Computed values

rev-vdW-DF2//r2SCAN+rVV10 run on amorphous HfO2 film surface with an areal OH density of 6.7/nm², reaction [C4H9S]* + HfCp2Me2 → Me* + [C4H9S]Hf(C5H5)2Me (HfCp2Me2 = bis(cyclopentadienyl)dimethylhafnium) at a full inhibitor layer of butanethiol (bound by BuSH + OH* → C4H9S* + H2O; 3.3 per nm²), 1.19 nm² cell (remark: not checked against measurements; one patch of a glass that a learned potential made) finished: reaction energy from the separated reactants to the adsorbed products = 0.43 eV
optB86b-vdW run on bilayer of α-In2Se3 (fourfold side down) in AbBcA AcCbA stacking, sites lettered from the bottom, anions in capitals (remark: not checked against measurements; rough, as the gap is nearly or fully closed; a layer's own planes slip at some shifts, so it may keep its form only by symmetry) finished: out-of-plane potential difference (top minus bottom, in vacuum) = -1885.9 mV
rev-vdW-DF2 run on cyclo[CH(SiI3)CHCHCHCH] adsorbed on Si-terminated CoSi2(111) finished: shortest C–Si bond length between adsorbate and surface = 2.02 Å, longest I-Si bond length in the adsorbate = 2.48 Å, length of the Si–C bond in the adsorbed state = 1.89 Å, largest C-C bond length inside the adsorbate = 1.54 Å
r2SCAN+rVV10 + harmonic transition-state theory on rescaled r2SCAN geometries and vibrations run on Ru2Al3 (I4/mmm), Cl migration by the interstitial mechanism, in the fastest direction, within the (001) plane (remark: not checked against measurements; most of the impurity would be trapped at vacancies, so a measured diffusivity would be lower; reaching this path from the most stable site may cost more) finished: log10 diffusivity (m²/s, T = 100 °C) = -30.2, log10 diffusivity (m²/s, T = 400 °C) = -19.6, log10 diffusivity (m²/s, T = 800 °C) = -14.6, diffusion activation energy Q (from the slope of the Arrhenius plot at 400 °C) = 1.77 eV, common logarithm of the diffusion frequency factor D₀ in m²/s at 400 °C = -6.3
r2SCAN+rVV10 run on a free-standing (100) film of 6 cation layers cut from rutile (P42/mnm) TiO2, at -2% biaxial strain, bare (remark: not checked against measurements; the k-mesh can miss a band edge) finished: electron affinity measured from the bulk EC to the mean of the two surface vacuum levels = 5.54 eV
r2SCAN run on C54 TiSi2 (Fddd), Sn on Si's site (remark: not checked against measurements) finished: relaxation volume = 10.6 Å^3, formation energy sensitivity to equibiaxial tensile strain in the (001) plane, ∂E_form/∂ε = -162 meV/%, slope of defect formation energy vs. axial tensile strain, uniaxial stress in the [100] direction = -78 meV/%
r2SCAN+rVV10 run on Pca2_1 Hf0.5Zr0.5O2(001) ferroelectric capacitor with RhAl(110) top and bottom electrodes in short circuit, 8 cation planes thick, ordered alloy, CsCl-type RhAl strained to fit the film, abrupt single-domain model, polarization counted from cubic fluorite, polarized from bottom to top, with one O moved from the film's outermost layer into the electrode at the top interface, one per 79 Å², neutral cell (remark: not checked against measurements; an electrode reconstructed; the defect is spread over several sites; an unfinished lab check has two electrodes in the wrong order) finished: O transfer energy from the film into the electrode = 3.17 eV
r2SCAN+rVV10 run on single Cd atom on freestanding pristine monolayer PtSe2 in the 1T phase (remark: this method missed its lab check; may not be converged) finished: binding strength at the deepest site, measured from the isolated atom (positive if bound) = 0.29 eV, transition-state energy for penetration relative to the free atom = 1.82 eV, adsorption energy at the most stable site relative to bulk Cd, negative if more stable than the bulk = 1.04 eV, relative energy of the pass-through transition state (zero: Cd atom in its bulk) = 3.15 eV
r2SCAN-D4//ωB97X-D3(BJ) run on ionizing collision of an electron with a free CrO2H2 molecule producing CrO2H + H⁺ + 2e (remark: not checked against measurements; the double hybrid and the other functionals disagree) finished: thermochemical threshold at 0 K = 15.95 eV
DD-PBE0 on HSE06 geometries run on bixbyite In2O3 (Ia-3), point defect Co_In, charge 0, spin 2, on the In site with 6 O at a mean 2.18 Å, about S6 symmetry, nucleus: In with 6 O at 2.13 to 2.24 Å, 3.81 Å from the atom with the most spin, mean of 6 alike (remark: the sign means little, as η is near 1) finished: indium-115 quadrupole coupling constant eQV_zz/h = 115 MHz
HSE06 on r2SCAN+rVV10 geometries run on wurtzite AlN with B on 2.08% of the cation sites, stress-free, one quasi-random Al47BN48 cell (remark: this method missed its lab check) finished: calculated band-gap energy (counting any defect levels) = 5.64 eV
r2SCAN-D4//PBE0-D3(BJ) run on the gas-phase reaction Ta(NEt)Me3 → Ta(NEt)Me2 + Me finished: bond dissociation enthalpy at 298 K = 320.4 kJ mol⁻¹
r2SCAN + Boltzmann transport with a constant mean free path run on cubic Lu3TlC (Pm-3m), r2SCAN structure (remark: this method missed its lab check; its Fermi surface is small, so slight doping could change this greatly) finished: weak-field ordinary Hall coefficient at 295 K = -170 ×10⁻¹⁰ m³/C
r2SCAN+rVV10 run on Hf0.5Zr0.5O2:Lu,Ta (3.12 and 3.12 cat%, respectively) in the monoclinic P21/c phase, stress-free, one quasi-random Hf15Zr15LuTaO64 cell (remark: not checked against measurements) finished: orientationally averaged ε∞ = 4.75
HSE06-D3(BJ)//r2SCAN+rVV10 run on amorphous SiO2 film surface with an areal OH density of 4.1/nm², reaction [C5H9O2]* + Hf(NMe2)4 → NMe2* + [C5H9O2]Hf(NMe2)3 (Hf(NMe2)4 = tetrakis(dimethylamido)hafnium) at a full inhibitor layer of pivalic acid (bound by tBuCOOH + OH* → C5H9O2* + H2O; 2.8 per nm²), 1.45 nm² cell (remark: not checked against measurements; one patch of a glass that a learned potential made; the slab has a lower form) finished: reaction energy from the separated reactants to the adsorbed products = -1.29 eV, energy of the separated products relative to the separated reactants = -0.17 eV
a collision-limit estimate on ωB97M(2)//PBE0-D3(BJ) run on gas-phase reaction NbCl4(NEtMe) → NbCl4 + NEtMe (remark: not checked against measurements) finished: upper bound on log10(k∞/s⁻¹) at 200 °C = -8.6, upper bound on log10(k∞/s⁻¹) at 300 °C = -3.7, upper bound on log10(k∞/s⁻¹) at 400 °C = -0.3